crystal  space group  functional  computed band gap [eV]
Mn3(PO4)2  P21/c  hybrid DFT (HSE06)  4.67